Computed values

- RbNiO6I (No. 149), pressurized to 6 GPa: revTPSS orientationally averaged effective hole mass (harmonic average) 3.600 m_0
- ordered In0.5Al0.5P0.25As0.75 (No. 156): DFT (PBEsol) orientationally averaged effective hole mass (harmonic average) 0.145 m_0
- LiBiSi2O6 (No. 146): r2SCAN meta-GGA orientationally averaged effective hole mass (harmonic average) 1.246 m_0
- CClN (No. 107), pressurized to 4.5 GPa: rVV10 orientationally averaged effective hole mass (harmonic average) 1.137 m_0